crystal, space group, system, method, calculated band-gap energy [eV], lab value
Ni3Ga, Pm-3m, -, HSE06 hybrid DFT, 0.00, "band gap 0 eV (Cu3Au type, a metal, no gap)"
Ag3Tl3TeSe5, Cm, -, HSE06 hybrid DFT, 0.00, -
ordered Hf₀.₇₅Zr₀.₂₅Se₂, P-3m1, external pressure of 4 GPa, PBE0-1/3, 1.58, -
TaW₂C₂, Immm, -, HSE12s+SOC, 0.00, -
D019 Fe3Ga, P63/mmc, +0.8% uniaxial strain along [0001], HSE06 hybrid DFT, 0.00, -
CaCd₂GeSi, I4mm, -, r2SCAN meta-GGA, 0.00, -
Pb₂SnS₃, Immm, -, HSE06 hybrid DFT, 0.37, -
ordered Cs₀.₅Rb₁.₅NiO₂, Amm2, -, r2SCAN50, 7.41, -
Ta₂IrPtCu₂Al₂, P-4m2, at the lattice parameters of Zr₂IrPtCu₂Al₂, HISS, 0.00, -
ordered Sc₀.₅In₀.₅WN₃, Pm, -, MGGAC, 1.99, -
Na₂SiSeO₆, R3, (11-20) plane strained biaxially by +0.75%, r2SCAN meta-GGA, 3.56, -
Mg₄Cd₂TeSe₅, P1, "ε = +2% along [001], all other strain components zero", r2SCAN meta-GGA, 2.14, -
Mg₂PbGePAs₃, P1, -, HSE06 hybrid DFT, 1.13, -
orthorhombic BaSi₂, -, +0.5% uniaxial strain parallel to [001], TASK, 1.45, "unstrained BaSi2 (orthorhombic BaSi2 type, Pnma): band gap 1.3 eV (300 K, indirect)"
Nb₃Au₂, I4/mmm, +1.5% uniaxial strain parallel to [100], HSE06 hybrid DFT, 0.00, -
Pb2Zn3Se3Te2, R3m, on the lattice of Cd2Zn3Se3Te2, r2SCAN meta-GGA, 0.75, -
CuZr₃N, Pmmm, -, HSE06 hybrid DFT, 0.00, -
ordered Mg₀.₅Hg₀.₂₅Zn₀.₂₅Se, Pmm2, -, DFT-LDA, 0.98, -
Sn2PtS3Se3, Cm, -, DD-r2SCANH, 1.71, -
YCuMnGe2, I-4m2, -1.5% uniaxial strain along [110], PBEsol+SOC, 0.00, -
Mg2Zn3S5, R3m, +3.38% shear strain between [1-100] and [11-20], r2SCAN+D3(BJ), 2.93, -
CdGa₂Se₄, P-42m, -, RS-DDH, 2.05, "CdGa2Se4 (defect chalcopyrite, I-4): band gap 2.43 eV (298 K)"
W₂Re, Cmmm, -, HSEsol, 0.00, -
ordered ReS₀.₅Se₁.₅, P-3m1, -, DFT-LDA, 0.00, -